First-principles data

amorphous In-Ga-Zn oxide (In:Ga:Zn = 2:2:1), O atom (neighbours Ga at 1.88 Å (which has 4 O), In at 2.08 Å (4 O), In at 2.15 Å (6 O), In at 2.40 Å (6 O)), defect-free, quenched sample 3, 1 eV broadening, energy scale calibrated to ZnO's measured peak by r²SCAN with a full core hole (remark: such values missed their lab check; a learned potential made the glass) → onset of the O K-edge absorption (where the cross-section reaches 0.25 Mb) 532.01 eV, centroid of the O K-edge absorption (over 528 to 548 eV) 538.64 eV, peak energy of the O K-edge absorption (1st of 3 peaks) 533.2 eV, peak energy of the O K-edge absorption (2nd of 3 peaks) 538.4 eV, peak energy of the O K-edge absorption (3rd of 3 peaks) 541.1 eV
gas-phase reaction Mo(NtBu)2(OtBu)2 → Mo(NtBu)2(OH)(OtBu) + Me2C=CH2 by PBE0-D3(BJ)//ωB97M-V (remark: not checked against measurements) → activation enthalpy at 298 K (one step) 219.8 kJ/mol